{"formula": "cubic CrMnFeGe", "sg": "F-43m", "xc": "r2SCAN meta-GGA", "minimum Cr–Ge interatomic distance [Å]": 2.54, "minimum Cr–Mn interatomic distance [Å]": 2.54, "minimum Mn–Fe interatomic distance [Å]": 2.54}